DFT results

CCSD(T)//PBE0-D3(BJ) run on the gas-phase reaction cyclo[C(CH2CH3)(SiI3)CHCHCHCH] → cyclo[C(CHCH3)CHCHCHCH] + SiHI3 (remark: not checked against measurements) finished: 298 K enthalpy of reaction = 128.2 kJ mol⁻¹